Computed values

Q: What does scalar-relativistic r2SCAN give for a single gas-phase pair of neutral Ne and V atoms (lowest electronic state found, spin-unrestricted)?
A: The N$_α$ − N$_β$ at R = 0.4 Å is 1, the N$_α$ − N$_β$ at R = 0.45 Å is 1, the N$_α$ − N$_β$ at R = 0.5 Å is 1, the N$_α$ − N$_β$ at R = 0.6 Å is 1, the N$_α$ − N$_β$ at R = 0.7 Å is 1 and the N$_α$ − N$_β$ at R = 0.8 Å is 1.

Q: What does scalar-relativistic r2SCAN give for a single gas-phase pair of neutral Mo and Pt atoms (lowest electronic state found, spin-unrestricted)?
A: The N$_α$ − N$_β$ at R = 0.35 Å is 2, the N$_α$ − N$_β$ at R = 0.4 Å is 2, the N$_α$ − N$_β$ at R = 0.45 Å is 2, the N$_α$ − N$_β$ at R = 0.5 Å is 4, the N$_α$ − N$_β$ at R = 0.6 Å is 4 and the N$_α$ − N$_β$ at R = 0.7 Å is 4.

Q: What does scalar-relativistic MP2 give for a single gas-phase pair of neutral Fe and Br atoms (lowest electronic state found, spin-unrestricted) (remark: unlike r2SCAN's)?
A: The N$_α$ − N$_β$ at R = 0.4 Å is 1, the N$_α$ − N$_β$ at R = 1 Å is 1 and the N$_α$ − N$_β$ at R = 1.2 Å is 1.

Task: estimate the scalar-relativistic r2SCAN result for a single gas-phase pair of neutral H and Au atoms (lowest electronic state found, spin-unrestricted).
Answer: N$_α$ − N$_β$ at R = 0.3 Å 0.00, N$_α$ − N$_β$ at R = 0.35 Å 0.00, N$_α$ − N$_β$ at R = 0.4 Å 0.00, N$_α$ − N$_β$ at R = 0.45 Å 0.00, N$_α$ − N$_β$ at R = 0.5 Å 0.00 and N$_α$ − N$_β$ at R = 0.6 Å 0.00

Q: What does scalar-relativistic CCSD(T) give for a single gas-phase pair of neutral Ru and Te atoms (lowest electronic state found, spin-unrestricted) (remark: unlike r2SCAN's)?
A: The N$_α$ − N$_β$ at R = 1.8 Å is 0.00.

Q: What does scalar-relativistic r2SCAN give for an isolated pair of neutral Ga and W atoms (lowest electronic state found, spin-unrestricted) (remark: spin-contaminated, so the true ground state's may differ)?
A: The N$_α$ − N$_β$ at R = 2.2 Å is 5.

Task: estimate the scalar-relativistic Hartree-Fock result for a single gas-phase pair of neutral N and Ar atoms (lowest electronic state found, spin-unrestricted) (remark: unlike r2SCAN's).
Answer: N$_α$ − N$_β$ at R = 1.8 Å 3

Q: What does scalar-relativistic MP2 give for a homonuclear pair of neutral phosphorus atoms in isolation (lowest electronic state found, spin-unrestricted) (remark: unlike r2SCAN's)?
A: The N$_α$ − N$_β$ at R = 0.4 Å is 4 and the N$_α$ − N$_β$ at R = 0.5 Å is 0.00.

Q: What does scalar-relativistic Hartree-Fock give for an isolated pair of neutral Sc and Mo atoms (lowest electronic state found, spin-unrestricted) (remark: unlike r2SCAN's)?
A: The N$_α$ − N$_β$ at R = 1.4 Å is 3, the N$_α$ − N$_β$ at R = 1.5 Å is 3 and the N$_α$ − N$_β$ at R = 1.6 Å is 3.

Task: estimate the scalar-relativistic r2SCAN result for an isolated pair of neutral Ti and Sn atoms (lowest electronic state found, spin-unrestricted).
Answer: N$_α$ − N$_β$ at R = 0.25 Å 2, N$_α$ − N$_β$ at R = 0.3 Å 2, N$_α$ − N$_β$ at R = 0.35 Å 2, N$_α$ − N$_β$ at R = 0.4 Å 0.00, N$_α$ − N$_β$ at R = 0.45 Å 0.00 and N$_α$ − N$_β$ at R = 0.5 Å 2

Q: What does scalar-relativistic Hartree-Fock give for an isolated pair of neutral Co atoms (lowest electronic state found, spin-unrestricted) (remark: unlike r2SCAN's)?
A: The N$_α$ − N$_β$ at R = 0.3 Å is 2, the N$_α$ − N$_β$ at R = 0.35 Å is 4, the N$_α$ − N$_β$ at R = 1.3 Å is 6, the N$_α$ − N$_β$ at R = 1.4 Å is 6, the N$_α$ − N$_β$ at R = 1.5 Å is 6 and the N$_α$ − N$_β$ at R = 1.6 Å is 6.

Q: What does scalar-relativistic MP2 give for a single gas-phase pair of neutral O and Pb atoms (lowest electronic state found, spin-unrestricted) (remark: unlike r2SCAN's)?
A: The N$_α$ − N$_β$ at R = 1.1 Å is 0.00.

Task: estimate the scalar-relativistic r2SCAN result for an isolated pair of neutral Ca and Cd atoms (lowest electronic state found, spin-unrestricted).
Answer: N$_α$ − N$_β$ at R = 0.6 Å 2, N$_α$ − N$_β$ at R = 0.7 Å 2, N$_α$ − N$_β$ at R = 0.8 Å 2, N$_α$ − N$_β$ at R = 0.9 Å 2, N$_α$ − N$_β$ at R = 1 Å 2 and N$_α$ − N$_β$ at R = 1.1 Å 2

Task: estimate the scalar-relativistic Hartree-Fock result for a single gas-phase pair of neutral Be and Os atoms (lowest electronic state found, spin-unrestricted) (remark: unlike r2SCAN's).
Answer: N$_α$ − N$_β$ at R = 1.8 Å 4

Task: estimate the scalar-relativistic r2SCAN result for an isolated pair of neutral Mg and Sc atoms (lowest electronic state found, spin-unrestricted).
Answer: N$_α$ − N$_β$ at R = 0.45 Å 1, N$_α$ − N$_β$ at R = 0.5 Å 1, N$_α$ − N$_β$ at R = 0.6 Å 1, N$_α$ − N$_β$ at R = 0.7 Å 1, N$_α$ − N$_β$ at R = 0.8 Å 1 and N$_α$ − N$_β$ at R = 0.9 Å 3

Task: estimate the scalar-relativistic ωB97M-V result for an isolated pair of neutral Co and Lu atoms (lowest electronic state found, spin-unrestricted) (remark: unlike r2SCAN's).
Answer: N$_α$ − N$_β$ at R = 0.3 Å 2

Task: estimate the scalar-relativistic CCSD(T) result for a single gas-phase pair of neutral B and Nb atoms (lowest electronic state found, spin-unrestricted) (remark: unlike r2SCAN's).
Answer: N$_α$ − N$_β$ at R = 0.7 Å 2, N$_α$ − N$_β$ at R = 0.8 Å 2, N$_α$ − N$_β$ at R = 0.9 Å 2, N$_α$ − N$_β$ at R = 1.2 Å 0.00, N$_α$ − N$_β$ at R = 1.3 Å 0.00 and N$_α$ − N$_β$ at R = 1.4 Å 0.00

Task: estimate the scalar-relativistic Hartree-Fock result for an isolated pair of neutral Y and I atoms (lowest electronic state found, spin-unrestricted) (remark: unlike r2SCAN's).
Answer: N$_α$ − N$_β$ at R = 0.35 Å 4, N$_α$ − N$_β$ at R = 1.1 Å 2, N$_α$ − N$_β$ at R = 1.2 Å 4, N$_α$ − N$_β$ at R = 1.3 Å 4, N$_α$ − N$_β$ at R = 1.4 Å 4 and N$_α$ − N$_β$ at R = 1.6 Å 0.00

Task: estimate the scalar-relativistic LDA result for a single gas-phase pair of neutral Re and Pt atoms (lowest electronic state found, spin-unrestricted) (remark: unlike r2SCAN's).
Answer: N$_α$ − N$_β$ at R = 1.3 Å 1 and N$_α$ − N$_β$ at R = 1.8 Å 3

Task: estimate the scalar-relativistic Hartree-Fock result for a homonuclear pair of neutral technetium atoms in isolation (lowest electronic state found, spin-unrestricted) (remark: unlike r2SCAN's).
Answer: N$_α$ − N$_β$ at R = 1.8 Å 0.00

Task: estimate the scalar-relativistic r2SCAN result for a single gas-phase pair of neutral Sn and Pb atoms (lowest electronic state found, spin-unrestricted).
Answer: N$_α$ − N$_β$ at R = 0.4 Å 2, N$_α$ − N$_β$ at R = 0.45 Å 2, N$_α$ − N$_β$ at R = 0.6 Å 4, N$_α$ − N$_β$ at R = 0.7 Å 2, N$_α$ − N$_β$ at R = 0.8 Å 2 and N$_α$ − N$_β$ at R = 0.9 Å 2

Q: What does scalar-relativistic r2SCAN give for a single gas-phase pair of neutral P and Sc atoms (lowest electronic state found, spin-unrestricted)?
A: The N$_α$ − N$_β$ at R = 0.45 Å is 2, the N$_α$ − N$_β$ at R = 0.5 Å is 2, the N$_α$ − N$_β$ at R = 0.6 Å is 2, the N$_α$ − N$_β$ at R = 0.7 Å is 2, the N$_α$ − N$_β$ at R = 0.8 Å is 6 and the N$_α$ − N$_β$ at R = 0.9 Å is 2.

Task: estimate the scalar-relativistic ωB97M-V result for a single gas-phase pair of neutral In and Ta atoms (lowest electronic state found, spin-unrestricted) (remark: unlike r2SCAN's).
Answer: N$_α$ − N$_β$ at R = 0.45 Å 0.00, N$_α$ − N$_β$ at R = 0.5 Å 0.00, N$_α$ − N$_β$ at R = 1 Å 2, N$_α$ − N$_β$ at R = 1.6 Å 2, N$_α$ − N$_β$ at R = 1.8 Å 0.00 and N$_α$ − N$_β$ at R = 2 Å 0.00

Q: What does scalar-relativistic r2SCAN give for a single gas-phase pair of neutral O and Cr atoms (lowest electronic state found, spin-unrestricted)?
A: The N$_α$ − N$_β$ at R = 0.4 Å is 0.00, the N$_α$ − N$_β$ at R = 0.45 Å is 0.00, the N$_α$ − N$_β$ at R = 0.5 Å is 2, the N$_α$ − N$_β$ at R = 0.6 Å is 2, the N$_α$ − N$_β$ at R = 0.7 Å is 2 and the N$_α$ − N$_β$ at R = 0.8 Å is 2.

Task: estimate the scalar-relativistic r2SCAN result for a single gas-phase pair of neutral Sc and Rh atoms (lowest electronic state found, spin-unrestricted) (remark: spin-contaminated, so the true ground state's may differ).
Answer: N$_α$ − N$_β$ at R = 0.45 Å 0.00 and N$_α$ − N$_β$ at R = 0.5 Å 0.00

Task: estimate the scalar-relativistic r2SCAN result for an isolated pair of neutral Al atoms (lowest electronic state found, spin-unrestricted).
Answer: N$_α$ − N$_β$ at R = 0.1 Å 2, N$_α$ − N$_β$ at R = 0.125 Å 2, N$_α$ − N$_β$ at R = 0.15 Å 2, N$_α$ − N$_β$ at R = 0.2 Å 0.00, N$_α$ − N$_β$ at R = 0.25 Å 0.00 and N$_α$ − N$_β$ at R = 0.3 Å 0.00

Q: What does scalar-relativistic r2SCAN give for a single gas-phase pair of neutral Na and Pt atoms (lowest electronic state found, spin-unrestricted)?
A: The N$_α$ − N$_β$ at R = 1.3 Å is 1, the N$_α$ − N$_β$ at R = 1.4 Å is 1, the N$_α$ − N$_β$ at R = 1.5 Å is 1, the N$_α$ − N$_β$ at R = 1.6 Å is 1, the N$_α$ − N$_β$ at R = 1.8 Å is 1 and the N$_α$ − N$_β$ at R = 2 Å is 1.

Q: What does scalar-relativistic MP2 give for a single gas-phase pair of neutral Ar and Nb atoms (lowest electronic state found, spin-unrestricted) (remark: unlike r2SCAN's)?
A: The N$_α$ − N$_β$ at R = 0.9 Å is 1, the N$_α$ − N$_β$ at R = 1.2 Å is 1, the N$_α$ − N$_β$ at R = 1.4 Å is 3, the N$_α$ − N$_β$ at R = 1.5 Å is 3 and the N$_α$ − N$_β$ at R = 1.6 Å is 3.

Q: What does scalar-relativistic ωB97M-V give for a single gas-phase pair of neutral Sc and Au atoms (lowest electronic state found, spin-unrestricted) (remark: unlike r2SCAN's)?
A: The N$_α$ − N$_β$ at R = 0.3 Å is 0.00, the N$_α$ − N$_β$ at R = 1.8 Å is 0.00 and the N$_α$ − N$_β$ at R = 2 Å is 0.00.

Task: estimate the scalar-relativistic MP2 result for a single gas-phase pair of neutral Ge and Pd atoms (lowest electronic state found, spin-unrestricted) (remark: unlike r2SCAN's).
Answer: N$_α$ − N$_β$ at R = 1.3 Å 0.00

Task: estimate the scalar-relativistic MP2 result for an isolated pair of neutral Cr and Ir atoms (lowest electronic state found, spin-unrestricted) (remark: unlike r2SCAN's).
Answer: N$_α$ − N$_β$ at R = 0.5 Å 1, N$_α$ − N$_β$ at R = 1.5 Å 1, N$_α$ − N$_β$ at R = 1.6 Å 1 and N$_α$ − N$_β$ at R = 1.8 Å 1

Q: What does scalar-relativistic r2SCAN give for a single gas-phase pair of neutral Ge and Mo atoms (lowest electronic state found, spin-unrestricted)?
A: The N$_α$ − N$_β$ at R = 0.7 Å is 0.00, the N$_α$ − N$_β$ at R = 0.8 Å is 0.00, the N$_α$ − N$_β$ at R = 0.9 Å is 0.00, the N$_α$ − N$_β$ at R = 1 Å is 0.00, the N$_α$ − N$_β$ at R = 1.1 Å is 0.00 and the N$_α$ − N$_β$ at R = 1.2 Å is 2.